| Crystal | Symmetry | System | Theory | Result |
|---|---|---|---|---|
| Al2 As1 Bi1 | P-4m2 | - | DFT (PBEsol) | lowest zone-centre optic mode frequency (negative when imaginary) 53.37 1/cm |
| In1 O3 V1 | R3c | uniaxial [0001] strain of -1.2% | DFT (PBEsol) | mean ε_trans 0.344 % |